DFT results

We ran r²SCAN-D4//PBE0-D3(BJ) on the gas-phase reaction AsH2(OtBu) → AsH2(OH) + Me2C=CH2 (remark: not checked against measurements) and found that its enthalpy change of the reaction at 298 K is 65.1 kJ/mol.
When P42/nmc tetragonal HfO₂, Ba on 3.12% of cation sites, compensating O vacancies on 1.56% of O sites (clamped to the polar phase's (111) plane at +3% biaxial strain, in its own lowest orientation, one quasi-random Hf31BaO63 cell) is calculated with r²SCAN+rVV10 (remark: the tetragonal cell is distorted, and is tetragonal only on average), the ρ is 10.093 g cm⁻³ and the effective polar-mode frequency is 265 1/cm.
We ran RPBE on Mo(110) with one in four surface atoms substituted by Pb (remark: the added element's arrangement is assumed) and found that its work function Φ is 4.03 eV.
We ran r²SCAN+rVV10 with PBEsol's Born charges and ε∞ on SrTiO₃ perovskite ((110) film at 0% biaxial strain, space group R3c, pseudocubic axes a ≤ b, single domain at 0 K and fixed strain) (remark: this method missed its lab check; functionals disagree on how polar it is; seems to include a switch that may be irreversible; the cell is polar, so this may be a frozen ferroelectric's response; its symmetry isn't settled; omits the quantum motion that keeps real SrTiO3 non-polar) and found that its secant permittivity along the film normal between ±1 MV/cm is 280, its polarisation response to a 1 MV/cm field normal to the film, in the less polarisable sense is 12.97 μC cm⁻² and its volumetric energy storage density (ESD) at 1 MV/cm across the film thickness in the stiffer bias polarity is 4.90 J/cm³.
We ran HSE06 on r²SCAN geometries on a Ga atom (bonded to 4 O; 3.82 Å from the defect) at an O vacancy (charge 0; the missing O was bonded to 1 In and 3 Zn; nearest metals In at 1.7 Å, Zn at 2.0 Å, Zn at 2.3 Å, Zn at 2.5 Å and Zn at 3.4 Å) in non-crystalline In–Ga–Zn oxide with [In]:[Ga]:[Zn] = 3:1:2 (remark: such values missed their lab check; a learned potential made the glass; it may ionize in a larger cell) and found that its ⁷¹Ga quadrupole coupling constant (C_Q) is 16.1 MHz.
When an antiparallel bilayer of InSe in AbbA CbbC stacking (sites lettered from the bottom, anions in capitals) is calculated with HSE06-D3(BJ) on r²SCAN+rVV10 geometries (remark: not checked against measurements; sensitive to the layer spacing, which this method didn't relax), the energy relative to AbbA BaaB stacking is -9.54 meV per unit cell.
We ran rev-vdW-DF2//r²SCAN+rVV10 on a rearranged form of amorphous SiO2 with OH, after replacing 0.7 OH per nm² by Cl (1.45 nm² cell) (remark: one patch of a glass that a learned potential made) and found that its change in vacuum level on surface modification, aligned to the potential in the slab interior is 0.10 eV.
When Si on Al's site next to a vacancy of O in α-Al2O3 (space group R-3c) (charge 0, spin 1/2, about C1 symmetry, nucleus: O with 1 Si at 1.81 Å and 3 Al at 1.88 to 1.98 Å, 1.81 Å from the atom with the most spin) is calculated with r²SCAN on HSE06 geometries (remark: this charge is never the stable one), the oxygen-17 quadrupole coupling constant (QCC) is -2.72 MHz and the local spin population from Voronoi analysis is 0.034 electrons.